Computed values

Within HSE06, Zn on Ge's site in rutile GeO2 in P42/mnm (charge 0, spin 1, about Cs symmetry, nucleus: O with 2 Ge at 1.87 to 1.91 Å and 1 Zn at 1.97 Å, 3.07 Å from the atom with the most spin) is found to have a p-orbital spin population in the atom's PAW sphere of 0.298 electrons.